gas-phase ion-pair formation e⁻ + CF2=CFCH=CH2 → C2F3⁻ + C2H3⁺ + e⁻, parent molecule: 1,1,2-trifluoro-1,3-butadiene / B2GP-PLYP-D3(BJ)//ωB97X-D3(BJ) (remark: not checked against measurements) / Eth (thermochemical, 0 K) 11.60 eV
vacuum-separated Hf0.5Zr0.5O2 (100) slab containing 6 cation planes and constructed from the antipolar orthorhombic structure (space group Pbca), uncapped, strained +1.5% along both in-plane axes, Hf and Zr each occupying every other cation plane, face indexed on a 10.0 × 5.2 × 5.1 Å lattice / r²SCAN+rVV10 (remark: not checked against measurements; the k-mesh can miss a band edge) / χ (bulk CBM, two-surface average) 3.49 eV
decomposition of surface-bound CH3C(CH2)CH3 to surface-bound CH3C(CH2)CH2 and hydrogen adatom on Ru(0001) / optB88-vdW//rev-vdW-DF2 (remark: the same calculation in rev-vdW-DF2 missed its lab check) / intrinsic activation energy of the surface step, from the adsorbed reactant 0.62 eV / saddle-point energy with respect to the gaseous reactant -0.73 eV
amorphous SiO2 with 4.1 OH per nm², reaction [C5H13O2Si]* + Ru(PhEt)(Et-chd) → [C5H13O2Si]Ru(PhEt)* + Et-chd (Ru(PhEt)(Et-chd) = (1-ethyl-1,4-cyclohexadiene)(ethylbenzene)ruthenium) at a full inhibitor layer of trimethoxy(propyl)silane (bound by Si(nPr)(OMe)3 + H* → SiC5H13O2* + CH4O; 2.8 per nm²), 1.45 nm² cell, gas at 10 Pa / transition-state theory on rev-vdW-DF2//r²SCAN+rVV10 (remark: not checked against measurements; crowded by its periodic images; from a constrained structure, not a true saddle; one patch of a glass that a learned potential made; the constraint may raise the top; the slab has a lower form; the true top may be higher; with estimated vibrations) / log10 of the net rate per site in s⁻¹ at 150 °C, ignoring competing reactions -33.3 / log10 of the net rate per site in s⁻¹ at 250 °C, ignoring competing reactions -27.3 / log10 of the net rate per site in s⁻¹ at 350 °C, ignoring competing reactions -23.3